DFT (r2SCAN) gives bcc In(110) surface (t_film = 7.9 Å) a density of states within about 0.2 eV of the Fermi energy of 0.499 states/eV per atom.

DFT-PBE gives hexagonal AlCu(11-20) surface (P-6m2, #187) (t_film = 9.8 Å) a density of states within about 0.2 eV of the Fermi energy of 0.302 states/eV per atom.

DFT-PBE gives the (001) surface of Ti2Pd3 (Cmcm) (9.1 Å film) a density of states within about 0.2 eV of the Fermi energy of 0.908 states/eV per atom.

DFT-PBEsol predicts that the (110) surface of RuIrGaAl (P4mm) (6.3 Å film) has a density of states within about 0.2 eV of the Fermi energy of 0.934 states/eV per atom.

DFT-PBE predicts that orthorhombic TiTaS2(100) surface (Imm2, #44) (t_film = 6.6 Å) has a density of states within about 0.2 eV of the Fermi energy of 1.054 states/eV per atom.

DFT-PBE gives tetragonal LiCoO2(110) surface (P4/mmm, #123) (t_film = 4.2 Å) a density of states within about 0.2 eV of the Fermi energy of 0.563 states/eV per atom, a spin polarization near the Fermi level of -47.73 % and a highest spin magnetic moment among all atomic sites of 2.230 μB.

DFT-PBE predicts that tetragonal ScNbGa2(110) surface (P4/mmm, #123) (t_film = 6.1 Å) has a density of states within about 0.2 eV of the Fermi energy of 0.937 states/eV per atom.

DFT (LDA) predicts that hexagonal close-packed Al(10-11) surface (t_film = 10.9 Å) has a density of states within about 0.2 eV of the Fermi energy of 0.482 states/eV per atom.

DFT-PBEsol predicts that a thin film exposing the (10-10) face of ScCuSi (thickness ≈ 11 Å, indices referred to the ordered cell, Mg substituted for the outermost Sc) has a density of states within about 0.2 eV of the Fermi energy of 0.458 states/eV per atom.

DFT-PBE gives the (110) surface of TiVGe2Si2 (F222) (6.3 Å film) a density of states within about 0.2 eV of the Fermi energy of 0.630 states/eV per atom.

DFT-PBE gives a thin film exposing the (11-20) face of Si3C (roughly 8 angstroms thick) a density of states within about 0.2 eV of the Fermi energy of 0.286 states/eV per atom.

PBE+D3(BJ) predicts that tetragonal SrCu2Ge2(100) surface (I4/mmm, #139) (t_film = 8.4 Å) (remark: doubtful) has a density of states within about 0.2 eV of the Fermi energy of 0.419 states/eV per atom.

DFT-PBE predicts that tetragonal SnSi (I-4m2, #119) has a density of states within about 0.2 eV of the Fermi energy of 0.416 states/eV per atom and a Fermi-surface average of v_F of 12.19 10⁵ m/s.

DFT (r2SCAN) gives the (11-20) surface of ZrN (P63/mmc) (11.1 Å film) a density of states within about 0.2 eV of the Fermi energy of 0.535 states/eV per atom.

AM05 gives a 2D sheet of orthorhombic TaWSe4 (Pmmn, #59) (2-layer slab) (remark: doubtful: the run may have ended in a false, metastable or unconverged electronic or spin state) a density of states within about 0.2 eV of the Fermi energy of 0.708 states/eV per atom.

DFT-PBEsol predicts that orthorhombic NbWMo2 (Cmmm, #65) has a density of states within about 0.2 eV of the Fermi energy of 0.449 states/eV per atom, a Fermi-surface average of v_F of 7.453 10⁵ m/s, a modulus of rigidity (Hill average) of 118.0 GPa, a Young's modulus (Voigt–Reuss–Hill average) of 308.2 GPa, a Hill-averaged Poisson ratio of 0.305 and a longitudinal wave velocity of the polycrystalline aggregate of 5.861 km s⁻¹.